Simulation summary

Sr2SnPtO6 (space group Fm-3m) was studied in PET-OMAD-S (machine-learned potential), where its G$_{VRH}$ equals 86.11 GPa, its E$_{VRH}$ equals 219.4 GPa, its stiffness matrix element C11 equals 340.4 GPa, its stiffness matrix element C12 equals 72.21 GPa, its stiffness matrix element C44 equals 63.52 GPa and its isotropic Poisson ratio (VRH) equals 0.274. CaHfN2 (space group P4/nmm) was studied in MACE-MPA-0 (machine-learned potential), where its cell volume per atom equals 15.7 Å3/atom. Within HSE, HfReSe$_{3}$Te (space group P3m1) is found to have a magnetic moment per atom of 0.47 μ_B/atom. PbMg$_{2}$S$_{3}$ (space group P3m1) was studied in MACE-MPA-0 (machine-learned potential), where its cell volume per atom equals 27.0 Å3/atom.